Computed values

Formula, Symmetry, Theory, Result
tetragonal Y5Ge2Sb, #140, r²SCAN, slope of ln(magnetic moment) vs. ln(volume) -0.17; bulk modulus 65.3 GPa
rhombohedral La3Fe7B2, #166, r²SCAN, average Bader volume per La atom 20.5 Å^3; average Bader volume per Fe atom 14.6 Å^3; average Bader volume per B atom 10.7 Å^3
trigonal NaMgInBr6, #163, r2SCAN+rVV10, Mg quadrupolar coupling magnitude 0.157 MHz; highest Mg NQR frequency 0.047 MHz; principal EFG component Vzz at the In site 0.28 ×10²¹ V/m²; EFG asymmetry parameter η at the In site 0.00; In quadrupolar coupling magnitude 5.25 MHz; highest In NQR frequency 0.875 MHz
orthorhombic Cs6Ni5F16, #64, r2SCAN+U, largest sphere-integrated spin magnetisation 1.73 μ_B; average spin splitting in the highest 1 eV of occupied states 0.001 eV; average spin splitting in the lowest 1 eV of unoccupied states 0.00 eV; relative energy of the lowest-lying non-altermagnetic spin structure (lowest altermagnet taken as zero) 0.0 meV per magnetic atom
Ti3CO, C2/c, r²SCAN, per-atom electron population of the occupied Ti(3d) states 2.8; normalized first moment of the occupied Ti 3d projected density of states about EF -2.50 eV; per-atom electron population of the occupied C(2p) states 3.4; normalized first moment of the occupied C 2p projected density of states about EF -4.02 eV; per-atom electron population of the occupied O(2p) states 5.0; normalized first moment of the occupied O 2p projected density of states about EF -7.34 eV
tetragonal CaYPd6, #123, r²SCAN, shear modulus μ 39.2 GPa; modulus of elasticity 106 GPa; Poisson's ratio ν 0.35; mass per unit volume 9.28 g cm⁻³; bulk modulus 120 GPa; universal anisotropic index 1.7
orthorhombic AgGaSn, #44, r²SCAN, "ħω_p (intraband, unscreened) 5.74 eV; smallest principal value of unscreened ħω_p 5.30 eV; first (lowest) plasmon energy 13.09 eV; plasmonic quality factor −ε1/ε2 at 633 nm 0.51; total solar absorptance of an opaque surface 28 %; luminous transmittance of a 10 nm thick film 17 %"
orthorhombic NbAlB, #63, r²SCAN, ε1 at 633 nm 15; imaginary permittivity ε″ at 633 nm 13
monoclinic Cu2CdB2O6, #14, r2SCAN+U, per-atom electron population of the occupied O(2p) states 5.1; VBM-referenced center of mass of the occupied O 2p partial DOS -3.63 eV
tetragonal NiPtSbO6, #102, r2SCAN+U, computed band gap of the insulating spin channel 1.77 eV
Pd4Pt4Al, I4/mmm, r²SCAN, colour parameter L* 85; CIELAB a* 0.00; CIE 1976 b* coordinate 4; CIELAB chroma C* 4
trigonal LaAg8Sn3, #156, r²SCAN, volume per atom 21.0 Å3/atom
cubic Cs2AgRuCl6, #225, r2SCAN+rVV10 shifted to the HSE06 gap, direct-transition absorption coefficient α(589 nm) 1.1 per μm; theoretical maximum power conversion efficiency of a 0.5 μm thick solar cell from direct absorption 13.1 %
C14H8Cu2N14, P21/c, r2SCAN+rVV10, NN C–H separation 1.08 Å; NN C–N separation 1.17 Å; NN Cu–N separation 1.95 Å
ZrAu4Al2, Pnma, r²SCAN, worst-axis ρ0λ 34.1 ×10⁻¹⁶ Ω m²
CaYAgAu, F-43m, r²SCAN, formation enthalpy -0.58 eV/atom